Calculated properties

the reaction MoBr4* + H* → MoBr3* + HBr* on Si-terminated tetragonal MoSi2(112) precovered with 7.3 H per nm², 1.24 nm² cell
functional: harmonic transition-state theory on optB88-vdW//rev-vdW-DF2
remark: the same calculation in rev-vdW-DF2 missed its lab check on clean surfaces' barriers; the surface itself rearranges; the layer rearranges into a higher form than its reference, and a lower one may exist; only an estimate, as no saddle converged; may be too fast, as any rise to the separated fragments isn't counted
base-10 logarithm of the per-site forward rate constant in s⁻¹ at 200 °C and unit coverages: -3.8
base-10 logarithm of the per-site forward rate constant in s⁻¹ at 300 °C and unit coverages: -0.7
base-10 logarithm of the per-site forward rate constant in s⁻¹ at 400 °C and unit coverages: 1.5

the reaction Al(CH3CH(CH2)CH3)2(acac)* → Al(CH3CH(CH2)CH3)(acac)* + CH3CH(CH2)CH3* on Al/Cu-terminated θ-CuAl2(101), acac: acetylacetonate
functional: harmonic transition-state theory on RPBE//rev-vdW-DF2
remark: the reactant is unbound in this method, so this means little
log10 k_fwd (s⁻¹) at 200 °C: 6.8
log10 k_fwd (s⁻¹) at 300 °C: 7.9
log10 k_fwd (s⁻¹) at 400 °C: 8.6

reaction CH3OH* → CH3* + OH* on Rh(211) precovered with 1.7 (MeCp) per nm², simulation cell of 1.78 nm² in the surface plane
functional: harmonic transition-state theory on rev-vdW-DF2
remark: this method missed its lab check on clean surfaces' barriers; the layer has a lower arrangement that the search missed; a lower path, on which other bonds change too, may exist
log10 k_fwd (s⁻¹) at 200 °C: -3.3
log10 k_fwd (s⁻¹) at 300 °C: -0.5
log10 k_fwd (s⁻¹) at 400 °C: 1.5
log10 of the reverse reaction rate per site in s⁻¹ at unit coverages and 300 °C: -9.7
log10 of the reactive sticking probability at 300 °C, assuming no blocking by the layer: -9.9

dissociation of Al(CH3CH(CH2)CH3)3F* into Al(CH3CH(CH2)CH3)3* and F* on Al/Ru-terminated RuAl(110)
functional: harmonic transition-state theory on r²SCAN+rVV10//rev-vdW-DF2
remark: the same calculation in rev-vdW-DF2 missed its lab check on barriers; the slab's lower magnetic state isn't used
log10 k_fwd (s⁻¹) at 200 °C: 7.9
log10 k_fwd (s⁻¹) at 300 °C: 8.7
log10 k_fwd (s⁻¹) at 400 °C: 9.2
log10 of the reverse reaction rate per site in s⁻¹ at unit coverages and 300 °C: 5.9

reaction Al(CH3)2Cl2* + Cu* → Al(CH3)Cl2* + Cu(CH3)* on Al/Cu-terminated η2-CuAl(001) (axes b < c < a)
functional: harmonic transition-state theory on rev-vdW-DF2
remark: this method missed its lab check on barriers; the saddle is only one stage's, and another may be higher; DFT didn't follow the whole path
base-10 logarithm of the per-site forward rate constant in s⁻¹ at 200 °C and unit coverages: 4.4
base-10 logarithm of the per-site forward rate constant in s⁻¹ at 300 °C and unit coverages: 5.7
base-10 logarithm of the per-site forward rate constant in s⁻¹ at 400 °C and unit coverages: 6.6
log10 of the reverse reaction rate per site in s⁻¹ at unit coverages and 300 °C: 0.8

the reaction Ni(tmeda)(CH3)Cl* → Ni(tmeda)Cl* + CH3* on Al-terminated NiAl(100), tmeda: tetramethylethylenediamine
functional: harmonic transition-state theory on rev-vdW-DF2
remark: this method missed its lab check on barriers; a bond is so stretched that an adsorbate may be little more than its pieces; the saddle has no imaginary mode on a rigid slab
log10 k_fwd (s⁻¹) at 200 °C: 9.1
log10 k_fwd (s⁻¹) at 300 °C: 9.7
log10 k_fwd (s⁻¹) at 400 °C: 10.1

bond scission step AlI3* → AlI2* + I* on the Al/Rh-terminated (110) facet of RhAl at an initial coverage of 5.9 Cl* per nm², simulation cell of 1.01 nm² in the surface plane
functional: harmonic transition-state theory on r²SCAN+rVV10//rev-vdW-DF2
remark: the same calculation in rev-vdW-DF2 missed its lab check on clean surfaces' barriers; an adsorbate has partly split; a ligand has nearly left the adsorbed molecule; the saddle has no imaginary mode on a rigid slab; may be too fast, as any rise to the separated fragments isn't counted
log10 k_fwd (s⁻¹) at 200 °C: 6.6
log10 k_fwd (s⁻¹) at 300 °C: 7.6
log10 k_fwd (s⁻¹) at 400 °C: 8.3

Ti(C6H6)2(ads) → Ti(C6H6)(ads) + C6H6(ads) on C54-TiSi2(131), Si/Ti-terminated, Miller indices referred to axes a < b < c
functional: harmonic transition-state theory on RPBE//rev-vdW-DF2
remark: the saddle is mainly another motion than the bond's breaking
log10 k_fwd (s⁻¹) at 200 °C: 0.6
log10 k_fwd (s⁻¹) at 300 °C: 2.6
log10 k_fwd (s⁻¹) at 400 °C: 3.9
log10 of the reverse reaction rate per site in s⁻¹ at unit coverages and 300 °C: -7.7
log10 of the reaction probability per gas-surface collision at 300 °C: -12.9

CH3OH(a) → CH2OH(a) + H(a) on the Al-terminated (10-11) face of Ni2Al3
functional: harmonic transition-state theory on r²SCAN+rVV10//rev-vdW-DF2
remark: the same calculation in rev-vdW-DF2 missed its lab check on barriers
log10 k_fwd (s⁻¹) at 200 °C: -1.4
log10 k_fwd (s⁻¹) at 300 °C: 0.8
log10 k_fwd (s⁻¹) at 400 °C: 2.4
log10 of the reverse reaction rate per site in s⁻¹ at unit coverages and 300 °C: -4.5
log10 of the reaction probability per gas-surface collision at 300 °C: -6.7

the reaction SiH2N(C(CH3)(NCH3))(CH3)* → Me-amd* + SiH2* on Co/Si-terminated CoSi2(110), Me-amd: N,N'-dimethylacetamidinate
functional: harmonic transition-state theory on r²SCAN+rVV10//rev-vdW-DF2
remark: the same calculation in rev-vdW-DF2 missed its lab check on barriers
log10 k_fwd (s⁻¹) at 200 °C: 7.7
log10 k_fwd (s⁻¹) at 300 °C: 8.7
log10 k_fwd (s⁻¹) at 400 °C: 9.4
log10 of the reverse reaction rate per site in s⁻¹ at unit coverages and 300 °C: 5.7

reaction Ir(EtCp)(chd)* → Ir(cyclo[C(CHCH3)CHCHCHCH])(chd)* + H* on Ir(211) precovered with 1.6 (EtCp) per nm², 1.82 nm² cell, chd: 1,3-cyclohexadiene
functional: harmonic transition-state theory on optB88-vdW//rev-vdW-DF2
remark: the same calculation in rev-vdW-DF2 missed its lab check on clean surfaces' barriers; an adsorbate's ring lies on the surface, and has nearly left its metal; may be too fast, as any rise to the separated fragments isn't counted
log10 k_fwd (s⁻¹) at 200 °C: 3.4
log10 k_fwd (s⁻¹) at 300 °C: 5.0
log10 k_fwd (s⁻¹) at 400 °C: 6.1

reaction Ru(dmbd)(CO)3* → Ru(CH3C(CH)C(CH2)CH3)(CO)3* + H* on Ru(10-15), dmbd: 2,3-dimethylbutadiene
functional: harmonic transition-state theory on optB88-vdW//rev-vdW-DF2
remark: the same calculation in rev-vdW-DF2 missed its lab check on barriers; it probably has a faster way to split
log10 k_fwd (s⁻¹) at 200 °C: 7.9
log10 k_fwd (s⁻¹) at 300 °C: 8.8
log10 k_fwd (s⁻¹) at 400 °C: 9.5
log10 of the reverse reaction rate per site in s⁻¹ at unit coverages and 300 °C: 0.7